formula; space group; case; method; remark; result
Ag at the Σ3 (112)[1-10] symmetric tilt grain boundary in bcc W; -; one solute atom per 0.74 nm²; PBEsol; only its sign in r2SCAN was checked against measurements; Rice-Wang strengthening energy per solute atom (positive = strengthening, negative = embrittling), solute in its most stable site on either fracture surface -2.20 eV
monoclinic ZrO2; P21/c; Mg on Zr's site next to N on O's site, charge +2, at a 3-fold site of O, C1 symmetry; r²SCAN; -; "smallest bond length r(N–O) at the defect centre 1.315 angstrom; net spin magnetic moment 1 μB"
ordered Hf0.5Zr0.5O2; Pc; nitrogen-nitrogen pair (N_O–N_O), polar orthorhombic phase, Hf and Zr in alternate (001) planes, charge +1, spin 1/2, on the O site with 1 Hf and 2 Zr at a mean 2.11 Å and the O site with 1 Hf and 2 Zr at a mean 2.11 Å, about C1 symmetry, nucleus: Zr with 6 O at 2.11 to 2.34 Å and 1 N at 2.19 Å, 3.03 Å from the atom with the most spin; HSE06; "the isotropic part is numerically unsure by about 3 MHz; the isotropic part lacks core polarization"; "A(⁹¹Zr) principal value (smallest in magnitude) -48.2 MHz; zirconium-91 principal hyperfine coupling (intermediate in magnitude) -49.3 MHz; ⁹¹Zr hyperfine interaction tensor eigenvalue of greatest magnitude -72.4 MHz"
bare silicon (111) in the adatom and rest-atom (2×2) reconstruction; -; "surface Si atom (bonded to 3 Si, and to Si of the adsorbate; 1.0 Å below the adsorbate-free surface's top heavy atom) beside reacted SiMe3Cl (split into C3H9Si (on Si) and Cl (on Si)), at a coverage of 0.65/nm²"; r2SCAN ΔSCF on r2SCAN+rVV10 geometries; "its lab check passed, but had no case like this; the real surface's full reconstruction is left out; other products may be lower"; "E_B(Si 2p3/2) (adsorbate-free surface E_vac = 0, calibrated to one experimental line) 103.92 eV; Si 2p3/2 binding energy shift relative to the substrate peak -0.15 eV; initial-state contribution to the Si 2p3/2 core-level shift relative to the substrate peak -0.31 eV; ΔBE_final(Si 2p3/2) vs. substrate peak 0.16 eV"
otherwise clean germanium (001)-(2×1) surface; -; reaction F* + H* → HF(g) (recombinative desorption) at neighbouring atoms of two dimers in one row (Ge-F and Sn-H), 2.56 nm² slab cell; r2SCAN+rVV10; this method missed its lab check on barriers; "E_act 1.36 eV; E_a,rev (from adsorbed products) 0.59 eV"
β-Si3N4(0001) with 6.0 NH2 and 6.0 NH per nm²; -; "etch step (*N)SiF3 + CHF3(g) → *N(CHF2) + SiF4(g) (CHF3 breaking the last Si-N back bond; once the site has reacted with 2 HF), 1.50 nm² cell"; r2SCAN+rVV10; this method missed its lab check on barriers; "activation energy from the adsorbed state 3.24 eV; ΔE_TS vs. isolated reactants 2.79 eV; E_a,rev (from adsorbed products) 3.63 eV; overall activation energy (maximum energy rise from any state to any later state, desorption included) 3.24 eV"
OH on F-terminated TiN(111), with a full F layer occupying the next N layer's sites; -; coverage 1.08 per nm², reacted: split into O (on Ti) and HF (with F from the surface, unbound), 1 O-H bond opened; r2SCAN+rVV10; "not checked against measurements; an idealized termination; other products may be lower"; reactive chemisorption energy, gas-phase reference (negative = exothermic) -3.78 eV
individual Co atom on the (100) surface of Pt; -; -; transition-state theory on r2SCAN+rVV10; this method missed its lab check on barriers; "adatom hop rate per path along the easy diffusion direction at 25 °C 9e-06 s⁻¹; adatom hop rate per path along the easy diffusion direction at 100 °C 0.033 s⁻¹; adatom hop rate per path along the easy diffusion direction at 250 °C 370 s⁻¹; adatom hop rate per path along the easy diffusion direction at 400 °C 67000 s⁻¹"